Simulation summary

According to DFT (r2SCAN), CdO in Fm-3m (-2.25% biaxial strain in the (110) plane, other dimensions held) has a lowest optical phonon at the zone centre (negative if imaginary) of 285.7 cm⁻¹.
At the DFT-PBEsol level, NaCrTiS4 in Cm shows a lowest optical phonon at the zone centre (negative if imaginary) of 29.88 cm⁻¹.
At the PET-MAD-S 1.6 (machine-learned potential) level, Mg3STe2 in Imm2 shows a lowest optical phonon at the zone centre (negative if imaginary) of 53.53 cm⁻¹.
According to DFT-PBEsol, CdMg3ZnS2Te3 in Cm has a lowest optical phonon at the zone centre (negative if imaginary) of 39.85 cm⁻¹.
At the DFT-PBEsol level, CuAu-ordered CuInTe2 shows a lowest optical phonon at the zone centre (negative if imaginary) of 44.84 cm⁻¹, a mean lattice thermal conductivity at 300 K of 8.815 W/(m K), a lattice thermal conductivity across the c axis at 300 K of 9.296 W/(m K), a lattice thermal conductivity along the c axis at 300 K of 7.852 W/(m K) and a mean lattice thermal conductivity at 300 K with a single isotope of each element of 8.957 W/(m K). In experiments on CuInTe2 (chalcopyrite, I-42d), the thermal conductivity is 4.9 W/(m K) (300 K).
At the PET-OMAD-S (machine-learned potential) level, CaZnGa2Al in I-4m2 shows a lowest optical phonon at the zone centre (negative if imaginary) of 77.77 cm⁻¹.
According to DFT-PBEsol, SrRh2As2 in I4/mmm (+3.6% uniaxial strain along [001], other dimensions held) has a lowest optical phonon at the zone centre (negative if imaginary) of 87.88 cm⁻¹.
At the DFT-PBEsol level, Cu2ZnCl4 in I-42m shows a lowest optical phonon at the zone centre (negative if imaginary) of 58.13 cm⁻¹, a mean electronic relative permittivity of 4.125 and a long-wavelength refractive index (mean over directions) of 2.031.
According to PET-OMAD-S (machine-learned potential), Ta2NbSi2 in P4/mbm has a lowest optical phonon at the zone centre (negative if imaginary) of 82.88 cm⁻¹.
At the HSE12 level, Pd3Zn in Pm-3m (+1.5% biaxial strain in the (001) plane) shows a lowest optical phonon at the zone centre (negative if imaginary) of 121.1 cm⁻¹.
According to DFT-PBEsol, Ag2InGaSeTe3 in P1 (at a pressure of 2 GPa) has a lowest optical phonon at the zone centre (negative if imaginary) of 20.42 cm⁻¹.
At the DFT (r2SCAN) level, HfNbRuZn in I4/mmm shows a lowest optical phonon at the zone centre (negative if imaginary) of 97.01 cm⁻¹.
According to PET-OMAD-S (machine-learned potential), ZrWAg in P4/nmm has a lowest optical phonon at the zone centre (negative if imaginary) of 80.74 cm⁻¹.
At the hybrid DFT (HSE06) level, VFe4AlSi2 in R-3m (biaxially strained by -2.25% in the (10-10) plane) shows a lowest optical phonon at the zone centre (negative if imaginary) of 231.7 cm⁻¹.
According to DFT-PBEsol, ThCr2Si2-type LaCo2P2 (at a pressure of 6 GPa) has a lowest optical phonon at the zone centre (negative if imaginary) of 137.1 cm⁻¹.
At the MACE-MPA-0 (machine-learned potential) level, MnPd2PtO6 in Cmmm shows a lowest optical phonon at the zone centre (negative if imaginary) of 111.1 cm⁻¹.
At the DFT-PBEsol level, NbZr2 in P6/mmm shows a lowest optical phonon at the zone centre (negative if imaginary) of -32.78 cm⁻¹.
According to DFT-PBEsol, B2 CoSi (ε_[001] = -0.5%, uniaxial) has a lowest optical phonon at the zone centre (negative if imaginary) of 280.2 cm⁻¹.
At the DFT (r2SCAN) level, Na2WO2F4 in C2/m shows a lowest optical phonon at the zone centre (negative if imaginary) of -110.0 cm⁻¹, a mean electronic relative permittivity of 2.307 and a long-wavelength refractive index (mean over directions) of 1.519.
According to DFT-PBEsol, Rb2CaMgBi2 in P-4m2 has a lowest optical phonon at the zone centre (negative if imaginary) of 51.25 cm⁻¹.
According to MACE-MPA-0 (machine-learned potential), Cu2ZrTe3 in C2/m (at a pressure of 2 GPa) has a lowest optical phonon at the zone centre (negative if imaginary) of 41.88 cm⁻¹.
According to PET-OMAD-S (machine-learned potential), Au2Ga2P2SbAs in P2 has a lowest optical phonon at the zone centre (negative if imaginary) of 49.06 cm⁻¹.
At the r2SCAN+rVV10 level, Sn2Ge2SSe3 in Pm (biaxially strained by +2% in the (001) plane) shows a lowest optical phonon at the zone centre (negative if imaginary) of 37.84 cm⁻¹.
According to PET-OMat-S (machine-learned potential), CdBeZn2S4 in R3m has a lowest optical phonon at the zone centre (negative if imaginary) of 42.70 cm⁻¹, a mean lattice thermal conductivity at 300 K of 5.589 W/(m K), a lattice thermal conductivity across the c axis at 300 K of 6.459 W/(m K), a lattice thermal conductivity along the c axis at 300 K of 3.850 W/(m K) and a mean lattice thermal conductivity at 300 K with a single isotope of each element of 5.795 W/(m K).
At the hybrid DFT (HSE06) level, K4H2ClBr in P2/m (biaxially strained by -3% in the (001) plane) shows a lowest optical phonon at the zone centre (negative if imaginary) of 57.42 cm⁻¹.
According to DFT-PBEsol, Zr3Ti3CuSe2 in P-62m has a lowest optical phonon at the zone centre (negative if imaginary) of 130.6 cm⁻¹, a resistivity from phonons at 300 K (in the basal plane) of 132.1 μΩ cm, a resistivity from phonons at 300 K (along c) of 20.64 μΩ cm, an electron-phonon coupling constant λ of 0.242 and an electrons' mean free path at 300 K of 5.535 nm.
According to DFT (r2SCAN), PdCuSn2 in Fm-3m has a lowest optical phonon at the zone centre (negative if imaginary) of 41.51 cm⁻¹.
At the MACE-MPA-0 (machine-learned potential) level, Fe2Pd4CuPt in Cmmm (at a pressure of 16 GPa) shows a lowest optical phonon at the zone centre (negative if imaginary) of 56.98 cm⁻¹.
According to SOGGA, Al4NP2Sb in P-4m2 (biaxially strained by +1.6% in the (110) plane) has a lowest optical phonon at the zone centre (negative if imaginary) of 53.22 cm⁻¹.
At the DFT (r2SCAN) level, Cd2ZnS3 in Cmc2_1 shows a lowest optical phonon at the zone centre (negative if imaginary) of 36.98 cm⁻¹, a mean lattice thermal conductivity at 300 K of 7.528 W/(m K) and a mean lattice thermal conductivity at 300 K with a single isotope of each element of 7.814 W/(m K).
According to optPBE-vdW, NaCl-type GaTe (biaxially strained by +1.5% in the (001) plane) has a lowest optical phonon at the zone centre (negative if imaginary) of 37.79 cm⁻¹.
At the DFT-PBEsol level, SnGe8Si3 in P3m1 shows a lowest optical phonon at the zone centre (negative if imaginary) of 38.41 cm⁻¹.